Calculated properties

VFe2 [I4/mmm] was studied in DFT-r2SCAN, where its compression modulus equals 158 GPa.
Within DFT-r2SCAN, orthorhombic HfNiAl2 [Cmcm] is found to have a compression modulus of 145 GPa.
Within DFT-r2SCAN, rhombohedral LaIr12B6 [R-3m] is found to have a compression modulus of 289 GPa.
monoclinic Ca2LaNbO6 [P21/c] was studied in DFT-r2SCAN, where its compression modulus equals 133 GPa.
orthorhombic Mg2RuZn [Imm2] was studied in DFT-r2SCAN, where its compression modulus equals 89 GPa.
Within r²SCAN+U, tetragonal BaCrSi4O10 [P4/ncc] is found to have a compression modulus of 91 GPa.
hexagonal Na6MnSe4 [P63mc] was studied in r²SCAN+rVV10, where its compression modulus equals 29 GPa.
cubic Sc4O [Pm-3m] was studied in DFT-r2SCAN, where its compression modulus equals 84 GPa.
Within r²SCAN+rVV10, monoclinic AgTeSe4 [P2/c] is found to have a compression modulus of 39 GPa.
Within DFT-r2SCAN, monoclinic Hg2Te2O7 [C2/c] is found to have a compression modulus of 87 GPa.
Within DFT-r2SCAN, Sc5In2Al [I4/mmm] is found to have a compression modulus of 69 GPa.
Within DFT-r2SCAN, Cs3(B12H12)I [R-3m] is found to have a compression modulus of 13 GPa.
AuS [C2/m] was studied in r²SCAN+rVV10, where its compression modulus equals 38 GPa.
Within DFT-r2SCAN, orthorhombic Ti2BC [Cmcm] is found to have a compression modulus of 226 GPa.
monoclinic Y6Bi5Sb [C2/m] was studied in r²SCAN+rVV10, where its compression modulus equals 61 GPa.
Within DFT-r2SCAN, SrGe2F6 [C2/c] is found to have a compression modulus of 17 GPa.
cubic Nb6PtAl [Pm-3] was studied in DFT-r2SCAN, where its compression modulus equals 192 GPa.
Within DFT-r2SCAN, tetragonal Ag2AuF [P4/mmm] is found to have a compression modulus of 115 GPa.
Within DFT-r2SCAN, orthorhombic W3Rh5 [Amm2] is found to have a compression modulus of 311 GPa.
tetragonal Hf2MoPt [P4/mmm] was studied in DFT-r2SCAN, where its compression modulus equals 184 GPa.
tetragonal La8Ge5Se [I-4] was studied in DFT-r2SCAN, where its compression modulus equals 54 GPa.
trigonal Ta3VGe2C2 [P3m1] was studied in DFT-r2SCAN, where its compression modulus equals 214 GPa.
Within DFT-r2SCAN, tetragonal Sm2Pd2Cd [P4/mbm] is found to have a compression modulus of 84 GPa.
Within r²SCAN+rVV10, monoclinic C10H14CrN2NaO8 [C2/c] is found to have a compression modulus of 22 GPa.